DFT results

NixCo1−xAl (x = 0.233) (Pm-3m, #221), random solid solution / r2SCAN / average magnitude of the local Co spin moment (atomic spheres): 0.68 Bohr magnetons / average magnitude of the local Ni spin moment (atomic spheres): 0.22 Bohr magnetons
CrxZn1−xPt3 (x = 0.75) (Pm-3m, #221), random solid solution / r2SCAN / average magnitude of the local Cr spin moment (atomic spheres): 3.10 Bohr magnetons
SnxNb1−xSe2 (x = 0.952) (P-3m1, #164), random solid solution / r²SCAN+rVV10 / average magnitude of the local Nb spin moment (atomic spheres): 0.42 Bohr magnetons
Gd2Si0.125Ge0.875O5 (P2_1/c, #14), random solid solution / r2SCAN / average magnitude of the local Gd spin moment (atomic spheres): 6.86 Bohr magnetons
V3Ge0.75Ga0.25 (Pm-3n, #223), random solid solution / r2SCAN / average magnitude of the local V spin moment (atomic spheres): 0.72 Bohr magnetons
BaZr0.75Nb0.25O3 (Pm-3m), random alloy / r2SCAN / average magnitude of the local Nb spin moment (atomic spheres): 0.25 Bohr magnetons
SrxAg1−xO (x = 0.967) (Fm-3m, #225), random solid solution / r2SCAN / average magnitude of the local Ag spin moment (atomic spheres): 0.30 Bohr magnetons
LaTi0.5Ga0.5O3 (Pnma), random alloy / r²SCAN+U / average magnitude of the local Ti spin moment (atomic spheres): 0.65 Bohr magnetons
Fe1.75Ga0.25O3 (R-3c), random alloy / r²SCAN+U / average magnitude of the local Fe spin moment (atomic spheres): 3.89 Bohr magnetons
MoxNb1−xSe2 (x = 0.75) (P6_3/mmc, #194), random solid solution / r²SCAN+rVV10 / average magnitude of the local Nb spin moment (atomic spheres): 0.05 Bohr magnetons
Cu2Cd0.75Co0.25SnS4 (I-42m, #121), random solid solution / r2SCAN / average magnitude of the local Co spin moment (atomic spheres): 2.28 Bohr magnetons
GdxY1−xAlO3 (x = 0.375) (Pnma, #62), random solid solution / r2SCAN / average magnitude of the local Gd spin moment (atomic spheres): 6.86 Bohr magnetons
CrxTa1−xB2 (x = 0.25) (P6/mmm, #191), random solid solution / r2SCAN / average magnitude of the local Cr spin moment (atomic spheres): 2.54 Bohr magnetons
BaMoxZr1−xO3 (x = 0.5) (P4/mmm, #123), random solid solution / r²SCAN+U / average magnitude of the local Mo spin moment (atomic spheres): 1.06 Bohr magnetons
YVxCo1−xO3 (x = 0.25) (Pnma, #62), random solid solution / r²SCAN+U / average magnitude of the local Co spin moment (atomic spheres): 0.69 Bohr magnetons / average magnitude of the local V spin moment (atomic spheres): 0.95 Bohr magnetons
Hg0.633Ti0.367Se (P1), random alloy / r²SCAN+rVV10 (remark: The cell didn't keep the structure that is given, since its atoms moved up to 3.6 Å from their sites and it was strained by 6%, so its values are those of a distorted form) / average magnitude of the local Ti spin moment (atomic spheres): 0.31 Bohr magnetons